With HSE12s, we obtain for NbMnRuIr in F-43m, cubic (+0.5% equibiaxial strain in (111)) a DOS within ~0.2 eV of EF of 0.109 states/eV per atom, a degree of spin polarisation around EF of -1.56 %, a highest spin magnetic moment among all atomic sites of 4.418 μ_B, a strain energy per atom of 1.076 meV atom⁻¹ and a half-trace of the in-plane stress tensor (compression negative) of 2.322 GPa. Calculations on HgZn2S2Te in P3m1 with HSE06 hybrid DFT yield a heat of formation of -0.58 eV per atom. Calculations on zinc-blende MgSe in F-43m (+3% biaxial strain in the (110) plane, other dimensions held) with DFT-LDA yield a strain energy per atom of 14.71 meV atom⁻¹ and a half-trace of the in-plane stress tensor (compression negative) of 3.114 GPa. With PBEsol+D3(BJ), we obtain for Mg4Si3GeN8 in P1 (-1.2% uniaxial strain along [010]) a calculated band gap of 3.78 eV. With N12, we obtain for ordered GaP0.75Sb0.25 in I-42m, tetragonal a cell volume per atom of 21.7 Å³/atom. Calculations on InAl2P2Sb in I-4m2, tetragonal (at 4 GPa) with DFT (PBEsol) yield a lowest zone-center optical phonon frequency (negative if imaginary) of 60.74 cm⁻¹, a Tr(κL)/3 at 300 K of 21.94 W/mK, a κL (⊥ c, 300 K) of 24.69 W/mK and a κl,avg (300 K, no isotope scattering) of 22.11 W/mK. With HSE06 hybrid DFT, we obtain for YLi5F8 in I-4m2 (remark: without LO-TO splitting) a top zone-centre optical mode of 553 cm⁻¹. Calculations on Tl2MnCl5Br in I4mm, tetragonal with r²SCAN+rVV10 yield a hole conductivity effective mass (directional harmonic mean) of 0.908 m₀ and a highest spin magnetic moment among all atomic sites of 2.987 μ_B. Calculations on beta-SeO2 in Pmc2_1, orthorhombic (biaxially strained by +1.6% in the (001) plane, cell otherwise fixed) with DFT-LDA yield a calculated smallest direct gap of 3.567 eV. With SevenNet-l3i5+D3(BJ) (machine-learned potential), we obtain for Sr4CdS5 in I4/mmm, tetragonal a heat of formation of -1.95 eV per atom. Calculations on Sc3Se2Te2 in C2/m with DFT (PBEsol) yield a heat of formation of -1.50 eV per atom. With DFT (PBEsol), we obtain for K3In2Cl5 in I4/mmm a cell volume per atom of 30.5 Å³/atom. With optB86b-vdW, we obtain for MgAlInSe4 in Imma, orthorhombic an alloy formation enthalpy from the Fd-3m parent compounds MgAl2Se4 and MgIn2Se4 of 12.36 meV atom⁻¹. With DFT-LDA, we obtain for Ba2HFI2 in P-4m2, tetragonal (uniaxially strained by +1.6% along [110]) a strain energy per atom of 1.131 meV atom⁻¹ and a σ_uniaxial (tensile > 0) of 0.922 GPa. Calculations on HfNbRuZn in I4/mmm, tetragonal with MS-PBEl yield a DOS within ~0.2 eV of EF of 0.692 states/eV per atom. Calculations on Ta2Ti2GeSi in P4mm with DFT (PBEsol) yield a lowest zone-center optical phonon frequency (negative if imaginary) of 82.63 cm⁻¹. Calculations on M-fergusonite LuNbO4 (uniaxially strained by +0.8% along [100]) with DFT (PBEsol) yield a static dielectric constant ε0 of 21.6. In experiments on unstrained LuNbO4 (C2/c), the static permittivity is 17.4 (ceramic, microwave frequency (GHz)). With DFT (PBEsol), we obtain for NbV3Au4 in I4/mmm, tetragonal (remark: doubtful) a cell volume per atom of 15.6 Å³/atom. Calculations on BaPt3 in R-3m, rhombohedral (uniaxially strained by -4.5% along [11-20]) with DFT (PBEsol) (remark: without LO-TO splitting) yield a top zone-centre optical mode of 206 cm⁻¹. With rVV10, we obtain for W2VSe4Te2 in P3m1, trigonal a total magnetic moment per atom of 0.11 Bohr magnetons per atom. With PET-OMat-S (machine-learned potential), we obtain for CoAlGe in P4/nmm, tetragonal (biaxially strained by +2% in the (110) plane, cell otherwise fixed) a lowest zone-center optical phonon frequency (negative if imaginary) of 127.1 cm⁻¹. Calculations on CuAl4 in R-3m, rhombohedral with r2SCAN meta-GGA yield a cell volume per atom of 14.9 Å³/atom. Calculations on LiHfPtIn in F-43m, cubic with DD-RSH-CAM yield a calculated smallest direct gap of 2.040 eV. With r2SCAN meta-GGA, we obtain for SrZnSO5 in C2/c, monoclinic an electron effective mass m* of 0.37 m₀.